Calculated properties

Sr3GeO (space group Pnma), (100) surface, 7.1 Å film
functional: hybrid DFT (HSE06)
E_vac − E_CBM: 1.72 eV

Pb6Se5Te (space group C2/m), (010)-oriented surface, 13.1 Å thick film
functional: DFT (r2SCAN)
E_vac − E_CBM: 3.54 eV

At2Br (space group C2), 2D sheet, layer count 4
functional: r²SCAN+rVV10
E_vac − E_CBM: 5.12 eV

ScGeTaO6 (space group P4_2nm), (100)-oriented surface, 7.0 Å thick film
functional: HSEsol
E_vac − E_CBM: 4.37 eV

Sc2Te3 (space group R-3c), (0001)-oriented surface, 9.9 Å thick film
functional: HISS
E_vac − E_CBM: 4.65 eV

SrSn2Te3 (space group Pmc2_1), (110)-oriented surface, 12.1 Å thick film
functional: DFT (r2SCAN)
E_vac − E_CBM: 3.29 eV

La3NOS2 (space group C2/m), (110)-oriented surface, 7.8 Å thick film
functional: vdW-DF
E_vac − E_CBM: 1.56 eV

SnSi6C (space group Cm), (010)-oriented surface, 5.5 Å thick film
functional: rev-vdW-DF2
E_vac − E_CBM: 4.93 eV

BaSr2RhO5 (space group Immm), (100)-oriented surface, 3.8 Å thick film
functional: DFT (r2SCAN)
E_vac − E_CBM: 2.47 eV

Cu2SiS3, (010) film, about 11 Å thick (on the ordered crystal's own axes)
functional: WC
E_vac − E_CBM: 4.34 eV

MgHg4Te5 (space group R3m), (010)-oriented surface, 6.9 Å thick film
functional: HISS
remark: doubtful: the cell's symmetry or starting geometry may have kept it from a lower structure
E_vac − E_CBM: 3.79 eV

orthorhombic AgInSe2, (010)-oriented surface, 4.3 Å thick film
functional: TASK
E_vac − E_CBM: 3.26 eV

BiNO4 (space group Aem2), sheet, 2 layers
functional: SG4
E_vac − E_CBM: 5.22 eV

ZnGaAsS (space group R3m), (11-20)-oriented surface, 9.8 Å thick film
functional: SG4
E_vac − E_CBM: 3.70 eV

KZn4P3 (space group R-3m), (11-20)-oriented surface, 10.0 Å thick film
functional: DFT (r2SCAN)
E_vac − E_CBM: 3.27 eV

Cu2HgGeS3Te (space group Cm), (010)-oriented surface, 11.9 Å thick film
functional: hybrid DFT (HSE06)
E_vac − E_CBM: 4.48 eV

RbMgSb (space group P4/nmm), (100)-oriented surface, 17.0 Å thick film
functional: DFT (PBEsol)
E_vac − E_CBM: 2.59 eV

ZrSnO4 (space group I-4m2), (100)-oriented surface, 7.9 Å thick film
functional: DFT-LDA
E_vac − E_CBM: 4.42 eV

Mg2SSe (space group Pmmn), (100)-oriented surface, 9.4 Å thick film
functional: HSE06@PBE
E_vac − E_CBM: 3.47 eV

SrAg2Te2 (space group I4/mmm), (100)-oriented surface, 8.4 Å thick film
functional: DFT-LDA
E_vac − E_CBM: 3.63 eV

RuTlF6 (space group R-3m), (11-20) surface, 11.5 Å film
functional: hybrid DFT (HSE06)
E_vac − E_CBM: 6.79 eV

CdZrF6 (space group Fm-3m), (001)-oriented surface, 8.4 Å thick film
functional: HSEsol
E_vac − E_CBM: 3.80 eV

SiGe (space group P2_1/m), (010)-oriented surface, H-passivated thin film, t = 5.9 Å
functional: DFT-LDA
E_vac − E_CBM: 3.40 eV

Cd2SSe (space group I-42d), (110)-oriented surface, 8.4 Å thick film
functional: DFT (r2SCAN)
E_vac − E_CBM: 4.19 eV